DFT results

otherwise clean AlN(10-10), reaction Zn(C2H5)2(g) + NH2* → NH(ZnC2H5)* + C2H6(g) (exchange with a surface group; the two bonds swap partners) at a surface Al atom, a neighbouring N bears H, 1.23 nm² cell by r2SCAN+rVV10 => length of the new Zn-N bond in the product 1.86 Å